Calculated properties

Ir7Rh in Fm-3m; HSE06; electronic DOS in a window of about ±0.2 eV centered on the Fermi energy 0.790 states/eV per atom
AuPt2Hf in #123; r²SCAN; electronic DOS in a window of about ±0.2 eV centered on the Fermi energy 0.878 states/eV per atom; mean Fermi velocity ⟨v_F⟩ 2.536 10⁵ m/s; isotropically averaged Drude plasma energy 3.471 eV; ħω_p,ab 2.930 eV; free-carrier plasma energy in the c direction 4.356 eV; directionally averaged resistivity–mean free path product 13.61 10⁻¹⁶ Ω m²
GaInAl2AsSb3 in #38; PET-MAD-S 1.6 (machine-learned potential); bulk modulus 50 GPa
γ-Mg2SiO4, +3% biaxial strain in the (110) plane, other dimensions held; r2SCAN+D4; elastic strain energy 23.23 meV per atom; mean in-plane stress σ_∥ (positive = tensile) 12.49 GPa
Zn4CdMgTe6 in #156; HSE06; calculated band gap E_g 1.93 eV
titanite-type CaGe2O5 in C2/c, -1% biaxial strain in the (001) plane; GGA-PBEsol; calculated band gap E_g 2.80 eV
Cd3Zn2STe4 in Imm2; HSE06 (remark: doubtful: it includes the strain energy of another functional's geometry); ΔE_f -0.62 eV/atom
In3P2As in #31; GFN1-xTB (tight binding); lowest q = 0 optical phonon frequency ν_opt (minus sign if imaginary) 22.77 1/cm
Sn4SSeTe2 in #160; PET-OMat-S (machine-learned potential) (remark: without LO-TO splitting); maximum zone-center phonon frequency (no LO-TO splitting) 191 1/cm
Ti2PbSrO6 in #25, on the lattice of CaPbTi2O6; mBJ; calculated band gap E_g 3.25 eV [expt.: Pb0.5Sr0.5TiO3 (alloy): optical gap = 3.55 eV (film)]
CuTaO3 in R-3c; N12; Voigt–Reuss–Hill shear modulus 76.53 GPa; Young's modulus E in the Hill approximation 206.8 GPa; stiffness matrix element C11 365.8 GPa; stiffness matrix element C12 184.8 GPa; stiffness matrix element C13 174.4 GPa
Ta3S in #223; r²SCAN; electronic DOS in a window of about ±0.4 eV centered on the Fermi energy 0.446 states/eV per atom; ω_max(Γ) of the simulation cell 262.6 1/cm